Calculated properties

Q: What does PBEsol on r2SCAN+rVV10 geometries give for perovskite SrTiO3 with 1 Na for Sr and 1 Ta for Ti in 8 formula units (one quasi-random cell, stress-free, space group Cm, pseudocubic axes a ≤ b ≤ c) (remark: not checked against measurements)?
A: The mean Born effective charge of Sr along a is 2.53 e, the mean Born effective charge of Sr along b is 2.54 e, the mean Born effective charge of Sr along c is 2.54 e, the mean Born effective charge of Na along a is 1.14 e, the mean Born effective charge of Na along b is 1.18 e and the mean Born effective charge of Na along c is 1.18 e.